Computed values

crystal, space group, method, bulk modulus [GPa]
Nb5Mo, P4/mmm, DFT (r2SCAN), 188
Ba2MgAl7, P-4m2, DFT (r2SCAN), 51
Sc4GaC2As, P-6m2, DFT (r2SCAN), 104
Co3Ni, I4/mmm, DFT (r2SCAN), 217
HfZn2Ga2, Cmcm, DFT (r2SCAN), 110
LaPtGeO, P4/nmm, DFT (r2SCAN), 89
Y2Au2Zn3, C2/m, DFT (r2SCAN), 95
Co5Ni3Al18, Cm, DFT (r2SCAN), 140
TaRuTe4, Pmn21, r2SCAN+rVV10, 42
Sc3IrCu2, P-3m1, DFT (r2SCAN), 119
ordered TiSb0.5P0.5, P6_3/mmc, DFT (r2SCAN), 121
Ba2GeTe2Se2, P21/m, r2SCAN+rVV10, 30
AgCrS2, R-3m, DFT (r2SCAN), 77
C4H14CdCl4N2, P2_1/c, r2SCAN+rVV10, 25
CuPd4Se8, F-43m, DFT (r2SCAN), 60
K3InCl6, P21/c, r2SCAN+rVV10, 22